{"formula": "FeCo2RhN", "sg": "P4/mmm", "xc": "r2SCAN with spin–orbit coupling", "MAE per unit volume [MJ/m³]": 0.84, "magneto-crystalline anisotropy energy E_MCA [meV per magnetic atom]": 0.095, "anisotropy field Ba [T]": 1.3, "dimensionless magnetic hardness (κ)": 0.64, "upper bound on (BH)_max [kJ/m³]": 512}